Computed values

compound  space group  case  functional  result
orthorhombic ScNbCo₂Sb₂  Pmn2₁  neutral Co on the Sc site, 24-atom simulation cell  MS0  net spin moment of the cell 4 μB; largest spin moment on one atom 2.340 μB
wolframite-type magnesium molybdate  -  Si at the Mg position, 1 in every 4 substituted  DFT-PBEsol  net spin moment of the cell 0.003 μB
monoclinic CsHF  C2/m  neutral Cs vacancy defect, 24-atom simulation cell  DFT (LDA)  net spin moment of the cell 1 μB; largest spin moment on one atom 0.225 μB
orthorhombic caesium octahydrotriborate  Cmcm  neutral H vacancy defect (site 2 of 3), 72-atom simulation cell  DFT-PBEsol  net spin moment of the cell 1 μB; largest spin moment on one atom 0.103 μB